Cl-loss channel forming Au(CO)⁻ in DEA to gaseous AuCl(CO)
functional: B2GP-PLYP-D3(BJ)//ωB97X-D3(BJ)
remark: not checked against measurements
thermochemical threshold energy at 0 K: 2.96 eV